Q: What does LAK on r2SCAN geometries give for an O atom (bonded to 2 In, 1 Ga and 1 Zn; 2.79 Å from the defect) at interstitial H (charge -1; as H on metal; nearest metals Zn at 1.8 Å, In at 1.8 Å, In at 2.7 Å, Zn at 3.3 Å and Zn at 3.3 Å) in amorphous indium gallium zinc oxide with an atomic ratio of In:Ga:Zn = 3:2:1 (remark: such values missed their lab check; a learned potential made the glass; usually not the lowest form at this charge)?
A: The oxygen-17 quadrupolar coupling C_Q is 1.42 MHz.

Q: What does r2SCAN on HSE06 geometries give for the complex formed by germanium substituting for aluminum and carbon substituting for nitrogen in wurtzite AlN (charge +1, spin 1/2, about Cs symmetry, nucleus: Al with 3 N at 1.87 to 1.91 Å and 1 C at 1.97 Å, 1.97 Å from the atom with the most spin, mean of 2 alike) (remark: the isotropic part lacks core polarization)?
A: The a_iso(²⁷Al) is -18.5 MHz and the ²⁷Al anisotropic hyperfine constant b (A∥ = a + 2b) is 3.29 MHz.

Task: estimate the transition-state theory on rev-vdW-DF2//r2SCAN+rVV10 result for the reaction O-H* + O-Zr(NMe2)3* → (O)2Zr(NMe2)2* + HNMe2 (later ligand exchange; following O-H* + Zr(NMe2)4 → O-Zr(NMe2)3* + HNMe2; the grafted Zr is bonded to one O and two OH of the surface) on hydroxylated hexagonal La2O3(0001) (10.0 OH nm⁻²) (lateral cell area of 1.20 nm²) (remark: r2SCAN+rVV10 missed its lab check on barriers).
Answer: base-10 logarithm of the barrier-crossing rate constant in s⁻¹ at 100 °C 11.1, base-10 logarithm of the barrier-crossing rate constant in s⁻¹ at 200 °C 11.5, base-10 logarithm of the barrier-crossing rate constant in s⁻¹ at 300 °C 11.7 and base-10 logarithm of the barrier-crossing rate constant in s⁻¹ at 400 °C 11.8

Q: What does r2SCAN+rVV10 give for initially bare α-Al2O3(0001), after replacing 2.9 O per nm² by S (A = 1.37 nm² per surface cell) (remark: a rebuilt layer, which a real surface needn't reach)?
A: The average Bader charge before modification on lifted surface Al bonded to 1 added S is 2.60 e, the Bader charge after modification (mean), lifted surface Al bonded to 1 added S is 2.49 e, the mean d(Al–O) of intact back bonds before modification (lifted surface Al bearing 1 added S) is 1.798 angstrom and the mean interatomic distance r(Al–O) in the modified structure for intact back bonds of outward-displaced surface Al coordinated by 1 added S is 1.767 angstrom.

Q: What does HSE06 give for the complex formed by the oxygen vacancy and barium substituting for hafnium in m-HfO2 (O site in a shell of 3 Hf, mean radius 2.08 Å, charge states -2 and -3 with net moments of 0 μB and 1 μB respectively) (remark: the host also self-traps holes; such energies were too low in their lab check)?
A: The E_em^vert (h⁺ capture, initial q = -3) is 4.80 eV.

Q: What does r2SCAN+rVV10 give for a wurtzite Al0.75Y0.25N(0001) capacitor with short-circuited W(110) electrodes (8 cation planes thick, ordered alloy with zigzag chains of the rarer cation, bcc W strained to fit the film, single domain, planes counted from the interface that the polarization points away from) (remark: not checked against measurements; the electrode is strained by up to 5.4%; an interface reacted)?
A: The Bader charge averaged over the cations in cation plane 7 is 2.27 e and the Bader charge averaged over the cations in cation plane 8 is 1.92 e.

Q: What does HSE06+D3(BJ) give for interstitial H near the interface of amorphous Al2O3 on SnO(001) (0.0 Å into the SnO from interface 1, bonded to 1 O at charge +1, bonded to 1 Sn at charge -1, Fermi level at the VBM of SnO, against H2 molecules) (remark: one site in one model; includes a wider rearrangement of the stack; not checked against measurements)?
A: The E_f (q = +1) is 0.22 eV.

Task: estimate the transition-state theory with Eckart tunneling on r2SCAN-D4//ωB97X-D3(BJ) result for the exchange reaction SiH2F2(g) + BH3(g) → SiH3F(g) + BH2F(g) (remark: not checked against measurements).
Answer: log10(k_∞/cm³ molecule⁻¹ s⁻¹) at 100 °C -18.7, log10(k_∞/cm³ molecule⁻¹ s⁻¹) at 200 °C -17.6, log10(k_∞/cm³ molecule⁻¹ s⁻¹) at 300 °C -16.8 and log10(k_∞/cm³ molecule⁻¹ s⁻¹) at 400 °C -16.2

Task: estimate the r²SCAN result for an In atom (bonded to 4 O; to 5 O without the defect; 3.07 Å from the defect) at interstitial H (charge -1; as a hydroxyl; nearest metals In at 2.5 Å, In at 2.7 Å, In at 2.9 Å, In at 2.9 Å and In at 3.1 Å) in In2O3 in the amorphous state (remark: not checked against measurements; a learned potential made the glass; the structure isn't a minimum in HSE06; it may ionize in a larger cell; metals trap two of the electrons, and in HSE06 such forms are almost never as stable as charge +1; without the cell's charged background, about 0.2 eV higher per unit of positive charge; with the core hole its sign may differ).
Answer: initial-state In 1s binding energy relative to the average for indium in the defect-free film 0.29 eV and initial-state ΔBE(In 1s) vs. the same atom without the defect 0.42 eV

Q: What does r²SCAN give for the complex formed by a hydrogen interstitial and tellurium substituting for phosphorus in zinc-blende GaP (F-43m) (in the q = 0 charge state) (remark: such values missed their lab check, which had only other elements; one k-point can split like atoms by about 0.3 eV)?
A: The initial-state Ga 2p core-level shift ΔE_B with respect to the perfect crystal for the atom at 0.7 Å from the defect centre is -0.71 eV, the initial-state contribution to the P 2p XPS binding-energy shift from the pristine crystal, averaged over 3 atoms 2.4 Å from the defect centre is -0.17 eV, the initial-state contribution to the Ga 2p XPS binding-energy shift from the pristine crystal, averaged over 3 atoms 3.8 Å from the defect centre is -0.13 eV, the initial-state contribution to the Ga 2p XPS binding-energy shift from the pristine crystal, averaged over 3 atoms 4.1 Å from the defect centre is 0.20 eV, the initial-state contribution to the P 2p XPS binding-energy shift from the pristine crystal, averaged over 3 atoms 4.4 Å from the defect centre is -0.09 eV and the initial-state P 2p core-level shift ΔE_B with respect to the perfect crystal for the atom at 4.6 Å from the defect centre is 0.07 eV.

Q: What does LDA give for polar orthorhombic (Pca21) Hf0.5Zr0.5O2 with Be on 3.12% of the cation sites and compensating vacancies on 1.56% of the O sites (clamped to the polar phase's (111) plane at +2% biaxial strain, in its own lowest orientation, one quasi-random Zr16Hf15BeO63 cell) (remark: not checked against measurements)?
A: The film energy relative to the polar orthorhombic phase (Pca2_1) film is 0.0 meV per formula unit.

Q: What does HSE06-D3(BJ)//r2SCAN+rVV10 give for the etch step *GaCl + HCl(g) → *GaCl-Cl + H (on 1 N), where Cl is shared with Ga and Ga (HCl splitting its H-Cl bond) on GaN(0001) with three Cl for every four top Ga atoms (four-coordinate gallium site, initial bond distances 1.94, 1.95 and 1.97 Å to nitrogen and 2.17 Å to chlorine, 1.05 nm² cell) (remark: not checked against measurements; the polar slab has an unscreened field)?
A: The E_ads of the reactant prior to reaction (more negative = stronger binding) is -0.22 eV and the energy of reaction, separated reactants to product is 0.77 eV.

Task: estimate the finite-field PBEsol result for those unreacted O-H bonds that were held in place (3 per cell) around the step O-HfBr3* + H2O → O-HfBr2(OH)* + HBr (earlier: HfBr4 binds at O-H and loses Br as HBr) on α-cristobalite SiO2(101) slab bearing 4.9 single silanols (≡Si-OH) per square nanometer of surface (A_cell = 1.6 nm²) (remark: not checked against measurements; the product may have lower forms; each bond is taken as a local mode).
Answer: summed IR stretch intensity (after the step, E ⊥ surface) 298 km/mol

Q: What does r2SCAN+rVV10 with HSE06 band edges give for Mo on Al's site in GaAlSb2 (P-4m2) (an ordered alloy) (remark: a further charge may be stable)?
A: The highest stable charge state is 1 e and the minimum stable charge q_min is -1 e.

Q: What does r2SCAN+rVV10 give for one Si atom on free-standing graphene with a divacancy rebuilt as three pentagons and three heptagons (at its landing site)?
A: The distance along the surface normal from the sheet mid-plane is 1.74 angstrom, the Bader charge on Si is 1.16 e, the magnetic moment on Si within the projector augmented-wave sphere is 0.00 Bohr magnetons, the minimum Si(guest)–C(sheet) distance is 1.96 angstrom, the displacement of the most displaced sheet atom is 0.33 angstrom and the total spin magnetic moment is 0.00 Bohr magnetons.

Task: estimate the r2SCAN on HSE06 geometries result for gold substituting for titanium in antiferrodistortive TiSrO3 (charge -2, spin 1/2, about C1 symmetry, nucleus: Ti with 6 O at 1.81 to 2.03 Å, 3.92 Å from the atom with the most spin) (remark: not checked against measurements; this charge is never the stable one; some of the distortion may be the host's own).
Answer: quadrupole coupling constant eQV_zz/h for titanium-47 -19.1 MHz

Q: What does rev-vdW-DF2 give for the reaction AlH2(dmap)* → AlH(dmap)* + H* on Al/Cu-terminated η2-CuAl(001) (axes b < c < a) (dmap: 1-dimethylamino-2-propoxide) (remark: this method puts whole depositions too far uphill)?
A: The ΔE of reaction with adsorbates at infinite separation is 0.26 eV.

Q: What does r2SCAN+rVV10 on rescaled r2SCAN geometries give for interstitial O in Ta2C (P-3m1) (another low site, O next to 6 Ta and 2 C, 2.17 Å from the nearest ideal Ta site) (remark: not checked against measurements)?
A: The E − E_ref (no ZPE, ref. = most stable site in r2SCAN, with O adjacent to 4 Ta) is 0.04 eV.

Q: What does r2SCAN+rVV10 give for the reaction GeCl4(g) → GeCl3* + Cl* (dissociative adsorption) at two neighbouring atoms of a step's edge (bare Si and bare Si) on otherwise H-terminated Si(001)-(2×1) with nonrebonded SB steps (lateral cell area of 4.73 nm²)?
A: The ZPE correction to the adsorption energy of the unreacted adsorbed state is 0.01 eV and the ΔZPE of reaction (separated reactants → product) is 0.04 eV.

Task: estimate the r2SCAN+rVV10//rev-vdW-DF2 result for the dissociation of adsorbed N2O into adsorbed N2 and O on Cl-precovered Mo(110) (8.9 Cl atoms per nm²) (lateral cell area: 1.12 nm²) (remark: the same calculation in rev-vdW-DF2 missed its lab check on clean surfaces' barriers; the layer rearranges into a higher form than its reference, and a lower one may exist; the barrier may be far too high, as the path may not begin at the reactant's lowest pose).
Answer: E_a of the reverse step, with the products adsorbed apart as the reference 3.37 eV

Q: What does optB88-vdW//rev-vdW-DF2 give for the SiHC(CH3)(NCH3)2 adsorbate on a Ni/Si-terminated NiSi(010) slab (bulk axes b < a < c) (remark: the same calculation in rev-vdW-DF2 missed its lab check)?
A: The formation energy (gas-phase reference states: CH4, NH3, SiH4, H2) is 2.34 eV.

Task: estimate the r2SCAN+rVV10//rev-vdW-DF2 result for the reaction dmap* + H2O2* → Hdmap* + OOH* on Ni(111) (Hdmap: 1-dimethylamino-2-propanol, dmap: 1-dimethylamino-2-propoxide) (remark: the same calculation in rev-vdW-DF2 missed its lab check; close to its periodic image, so may depend on the cell's size; no saddle was found on the path; a reactant or product has no intact minimum; further bonds break past the saddle).
Answer: proposed-path barrier height with the reactants adsorbed far apart as the zero of energy 0.30 eV

Task: estimate the HSE06 ΔSCF result for an O atom (bonded to 2 Zn at 1.97 to 2.09 Å and 1 In at 2.18 Å; 3.8 Å from the defect's centre; 6.9 Å into the amorphous InGaZn4O7 from the interface) at N on O's site with added H (charge 0; 6.8 Å into the amorphous InGaZn4O7 from the interface) in a stack of a-Al2O3 on a-InGaZn4O7 (remark: atoms' shifts narrowly missed their lab check; one small model of the interface; includes a wider rearrangement of the stack).
Answer: O 1s binding energy shift with respect to the same atom without the defect -0.05 eV

Task: estimate the ωB97X-D3(BJ) result for the transition state of the gas-phase protolysis Rh(C2H4)2(acac) + HBr → Rh(C2H4)2Br + Hacac (singlet path; Hacac: acetylacetone (enol), acac: acetylacetonate).
Answer: d(Rh–O) of the breaking bond 2.10 angstrom, MBO of the breaking Rh–O bond 0.55, d(H–Br) of the breaking bond 1.70 angstrom, MBO of the breaking H–Br bond 0.55, Rh···Br separation in the nascent bond 3.04 angstrom and Rh–Br Mayer bond order (forming bond) 0.26